Simulation summary

When Al(N(CH3)2)2F adsorbed on Al-terminated Al3Ti(110) is calculated with detailed balance with unit sticking on r2SCAN+rVV10//rev-vdW-DF2 (remark: the same calculation in rev-vdW-DF2 missed its lab check on binding energies), the log10 of the desorption rate constant in s⁻¹ (200 °C) is -12.2, the log10 of the desorption rate constant in s⁻¹ (300 °C) is -6.6 and the log10 of the desorption rate constant in s⁻¹ (400 °C) is -2.7.
We ran detailed balance with unit sticking on rev-vdW-DF2 on C2H2 adsorbed on Si-terminated C54-TiSi2(111) (remark: this method missed its lab check on binding energies) and found that its log10 of the desorption rate constant in s⁻¹ (200 °C) is -8.4, its log10 of the desorption rate constant in s⁻¹ (300 °C) is -3.9 and its log10 of the desorption rate constant in s⁻¹ (400 °C) is -0.8.
When Al(Me-amd)(C2H5)2 surface species on Al/Rh-terminated RhAl(110) (Me-amd: N,N'-dimethylacetamidinate) is calculated with detailed balance with unit sticking on r2SCAN+rVV10//rev-vdW-DF2 (remark: the same calculation in rev-vdW-DF2 missed its lab check on binding energies), the log10 of the desorption rate constant in s⁻¹ (200 °C) is -0.1, the log10 of the desorption rate constant in s⁻¹ (300 °C) is 3.6 and the log10 of the desorption rate constant in s⁻¹ (400 °C) is 6.2.
When adsorbed C2H4 on Ru(10-11) is calculated with detailed balance with unit sticking on RPBE//rev-vdW-DF2 (remark: the same calculation in rev-vdW-DF2 missed its lab check on binding energies), the log10 of the desorption rate constant in s⁻¹ (200 °C) is 8.6, the log10 of the desorption rate constant in s⁻¹ (300 °C) is 10.1 and the log10 of the desorption rate constant in s⁻¹ (400 °C) is 11.0.
We ran detailed balance with unit sticking on rev-vdW-DF2 on SiCl3F on Si-terminated NiSi2(111) (remark: this method missed its lab check on binding energies) and found that its log10 of the desorption rate constant in s⁻¹ (200 °C) is 12.5, its log10 of the desorption rate constant in s⁻¹ (300 °C) is 13.1 and its log10 of the desorption rate constant in s⁻¹ (400 °C) is 13.4.
When MoOCl4 adsorbed on Si-terminated t-MoSi2(112) is calculated with detailed balance with unit sticking on optB88-vdW//rev-vdW-DF2 (remark: the same calculation in rev-vdW-DF2 missed its lab check on binding energies; the surface itself rearranges), the log10 of the desorption rate constant in s⁻¹ (200 °C) is -13.7, the log10 of the desorption rate constant in s⁻¹ (300 °C) is -8.3 and the log10 of the desorption rate constant in s⁻¹ (400 °C) is -4.6.
When Si2Cl6 adsorbed on Si-terminated ZrSi2(021) (axes c < a < b) is calculated with detailed balance with unit sticking on optB88-vdW//rev-vdW-DF2 (remark: the same calculation in rev-vdW-DF2 missed its lab check on binding energies), the log10 of the desorption rate constant in s⁻¹ (200 °C) is 10.3, the log10 of the desorption rate constant in s⁻¹ (300 °C) is 11.4 and the log10 of the desorption rate constant in s⁻¹ (400 °C) is 12.1.
When AlH2Cl adsorbed on Al-terminated θ-CuAl2(001) is calculated with detailed balance with unit sticking on optB88-vdW//rev-vdW-DF2 (remark: the same calculation in rev-vdW-DF2 missed its lab check on binding energies), the log10 of the desorption rate constant in s⁻¹ (200 °C) is -0.8, the log10 of the desorption rate constant in s⁻¹ (300 °C) is 2.3 and the log10 of the desorption rate constant in s⁻¹ (400 °C) is 4.4.
When SiI4/PtSi(011), Si-terminated, axes b < a < c is calculated with detailed balance with unit sticking on optB88-vdW//rev-vdW-DF2 (remark: the same calculation in rev-vdW-DF2 missed its lab check on binding energies; a pose with a barely broken bond is lower; some starts fell apart, so it may be short-lived), the log10 of the desorption rate constant in s⁻¹ (200 °C) is 8.7, the log10 of the desorption rate constant in s⁻¹ (300 °C) is 10.0 and the log10 of the desorption rate constant in s⁻¹ (400 °C) is 11.0.
We ran detailed balance with unit sticking on optB88-vdW//rev-vdW-DF2 on SiHF3 adsorbed on Rh(211) (remark: the same calculation in rev-vdW-DF2 missed its lab check on binding energies; some starts fell apart, so it may be short-lived) and found that its log10 of the desorption rate constant in s⁻¹ (200 °C) is 12.4, its log10 of the desorption rate constant in s⁻¹ (300 °C) is 12.7 and its log10 of the desorption rate constant in s⁻¹ (400 °C) is 13.0.
We ran detailed balance with unit sticking on RPBE//rev-vdW-DF2 on Hf/N-terminated HfN(100) with adsorbed N2H4 (remark: the same calculation in rev-vdW-DF2 missed its lab check on binding energies; the program warned about an electronic state) and found that its log10 of the desorption rate constant in s⁻¹ (200 °C) is 11.4, its log10 of the desorption rate constant in s⁻¹ (300 °C) is 12.4 and its log10 of the desorption rate constant in s⁻¹ (400 °C) is 13.0.
We ran detailed balance with unit sticking on optB88-vdW//rev-vdW-DF2 on the I adatom on Si-terminated TiSi(210) (lattice parameters b < c < a) (remark: the same calculation in rev-vdW-DF2 missed its lab check on binding energies) and found that its log10 of the desorption rate constant in s⁻¹ (200 °C) is -14.5, its log10 of the desorption rate constant in s⁻¹ (300 °C) is -9.6 and its log10 of the desorption rate constant in s⁻¹ (400 °C) is -6.1.
We ran detailed balance with unit sticking on optB88-vdW//rev-vdW-DF2 on CH3NCCH2 adsorbed on the ScSi (010) face terminated by scandium and silicon (c axis shortest, b axis longest) (remark: the same calculation in rev-vdW-DF2 missed its lab check on binding energies) and found that its log10 of the desorption rate constant in s⁻¹ (200 °C) is -11.0, its log10 of the desorption rate constant in s⁻¹ (300 °C) is -5.9 and its log10 of the desorption rate constant in s⁻¹ (400 °C) is -2.4.
When adsorbed CF2O on Ir(211) is calculated with detailed balance with unit sticking on rev-vdW-DF2 (remark: this method missed its lab check on binding energies), the log10 of the desorption rate constant in s⁻¹ (200 °C) is 5.7, the log10 of the desorption rate constant in s⁻¹ (300 °C) is 7.6 and the log10 of the desorption rate constant in s⁻¹ (400 °C) is 8.9.
We ran detailed balance with unit sticking on optB88-vdW//rev-vdW-DF2 on Al(N(CH3)2)(C2H5)2 fragment on the aluminum/Sc-terminated Al3Sc(111) surface (remark: the same calculation in rev-vdW-DF2 missed its lab check on binding energies) and found that its log10 of the desorption rate constant in s⁻¹ (200 °C) is -0.4, its log10 of the desorption rate constant in s⁻¹ (300 °C) is 3.1 and its log10 of the desorption rate constant in s⁻¹ (400 °C) is 5.5.
When Co(CO)3(NO) on Si-terminated CoSi2(111) is calculated with detailed balance with unit sticking on r2SCAN+rVV10//rev-vdW-DF2 (remark: the same calculation in rev-vdW-DF2 missed its lab check on binding energies), the log10 of the desorption rate constant in s⁻¹ (200 °C) is 12.4, the log10 of the desorption rate constant in s⁻¹ (300 °C) is 13.1 and the log10 of the desorption rate constant in s⁻¹ (400 °C) is 13.5.